DFT results

With DFT-r2SCAN, we obtain for trigonal SrFeIrO₆ (strontium iron iridium oxide) (P312) a mass loss as O₂ in the first decomposition step of 1.7 %. Calculations on tetragonal intermetallic FeNi₈ (I4/mmm) with DFT-r2SCAN yield an E_f of -0.06 eV per atom. Calculations on the (010) face of orthorhombic intermetallic Sr₂CuZn₂ (Cmcm) with DFT-r2SCAN (remark: on (010), next to Sr and Zn) yield a dissociative adsorption barrier of gas-phase H₂ (r2SCAN) of 0.298 eV, a H₂ dissociation TS energy (r2SCAN) of 0.30 eV and a DFT-r2SCAN energy of side-by-side H₂ dissociation products of -0.63 eV. With r2SCANh, we obtain for triclinic CoTe₇S₇O₂₉(SO₃) (P1) an E_f of -1.03 eV per atom.